First-principles data

[DFT-r2SCAN] Na2AcIn (space group Fm-3m): formation energy from the elements = -0.09 eV/atom
[r²SCAN+D4] H3 P1 S1 (space group R3m): formation energy from the elements = -0.10 eV/atom
[r²SCANh] Cd2 Mg3 Te5 (space group C2): formation energy from the elements = -0.91 eV/atom
[DFT-r2SCAN] Cu1 Mn7 O12 (space group P1): formation energy from the elements = -1.92 eV/atom
[DFT-r2SCAN] La2FeGe6 (space group Amm2): formation energy from the elements = -0.43 eV/atom
[DFT-PBE] I4 K2 Zn1 (space group P21/m): formation energy from the elements = -1.13 eV/atom
[DFT-r2SCAN] Al3 Cs4 Ni1 O8 (space group P-4): formation energy from the elements = -2.35 eV/atom
[DFT-PBE] O3 Sb2 (space group P42/m): formation energy from the elements = -1.15 eV/atom [experiment: Sb4O6 (phase not stated): formation enthalpy = -1441 kJ/mol (298.15 K)]